First-principles data

r²SCAN+rVV10 run on ThTe (thorium monotelluride) in I4₁md, (105) face finished: surface energy = 1.10 J/m²
r2SCAN meta-GGA run on TiAs₂ (titanium diarsenide) in I4/mcm, (112) face finished: surface energy = 0.98 J/m²
r2SCAN meta-GGA run on Hf4Ir2Pd2Sn2SbAs in R3m, (10-10) surface (remark: may be polar) finished: surface energy = 1.95 J/m²
r2SCAN meta-GGA run on Ge₂Ir₂RuTi₂ in R3m, (011̄8) face (remark: may be polar) finished: surface energy = 2.13 J/m²
r2SCAN meta-GGA run on Hf₄N₉RbTa₂ in Cmcm, (001) face finished: surface energy = 0.29 J/m²
r2SCAN meta-GGA run on LiOs₄Ta₃ in Im3̄m, (100) face finished: surface energy = 3.24 J/m²
r²SCAN+rVV10 run on CoTe₃ in P2/m, (001) face, spin-unpolarized finished: surface energy = 0.32 J/m²
r2SCAN meta-GGA run on Ga₉Pt₂Tm₃ in Immm, (011) face finished: surface energy = 1.20 J/m²
r²SCAN+rVV10 run on CsIXe₃₄ in P6̄m2, (112̄1) face finished: surface energy = 0.09 J/m²
r2SCAN meta-GGA run on Cu₃Ir₈Li₄Sb₄Sc₃Sn₆Zr₇ in Pm, (201̄) face (remark: may be polar) finished: surface energy = 1.73 J/m²
r2SCAN meta-GGA run on FeNiP in P6̄2m, (101̄1) face finished: surface energy = 1.56 J/m²
r2SCAN meta-GGA run on FePd₂Sc in I4/mmm, (112) face finished: surface energy = 1.41 J/m²
r2SCAN meta-GGA run on Ni3Rh2 in Immm, (001) surface finished: surface energy = 2.24 J/m²
r²SCAN+rVV10 run on Tl₂WO₄ (thallium tungstate) in Fddd, (101) face finished: surface energy = 0.22 J/m²
r2SCAN meta-GGA run on Al₉Co₃Sc₂ in C2/c, (111̄) face, spin-unpolarized finished: surface energy = 2.02 J/m²
r2SCAN meta-GGA run on K2NbO3Cl in I4mm, (110) surface (remark: may be polar) finished: surface energy = 1.60 J/m²